Compound & Space group & System & Method & Remark & Result \\
\hline
monoclinic ordered Mg2SnS1.5Se1.5 & Cm, No. 8 & - & HSE & - & theoretical band gap 1.27 eV \\
Cs2MgSnS4 & I-42m & - & PET-MAD-S 1.6 (machine-learned potential) & without LO-TO splitting & highest zone-center phonon 356 cm⁻¹ \\
rhombohedral Zn5Mg2Se2Te5 & R3m, No. 160 & - & PET-OMat-S (machine-learned potential) & without LO-TO splitting & highest zone-center phonon 305 cm⁻¹ \\
orthorhombic chromium diarsenide & Pnnm, No. 58 & ↑↓↑↓ spin order & DFT-LDA & - & density of states within about 0.4 eV of the Fermi level 0.780 states/eV per atom; largest spin moment on one atom 1.510 μB; energy relative to the parallel start 57.49 meV per Cr atom \\
trigonal ordered GaTe0.125Se0.5S0.375 & P3m1, No. 156 & -0.8% isotropic strain within the (0001) plane & HSE06+D3 & - & theoretical smallest direct gap 1.103 eV \\
tetragonal CuPd2Ta & P4/mmm, No. 123 & at the lattice parameters of TaAu2Cu & M06-SX & - & density of states within about 0.2 eV of the Fermi level 0.339 states/eV per atom; mean Fermi velocity 8.478 10⁵ m/s \\
orthorhombic Al3Ga3N5P & Pmm2, No. 25 & uniaxial strain ∥ [010]: -1% & r²SCAN & - & energy relative to the unstrained cell 0.927 meV/atom; uniaxial stress, positive in tension -2.396 GPa \\
tetragonal Cu2NiPd3 & P4/mmm, No. 123 & - & MS0 & - & density of states within about 0.2 eV of the Fermi level 0.502 states/eV per atom; spin polarisation near the Fermi level -54.79 %; largest spin moment on one atom 1.192 μB \\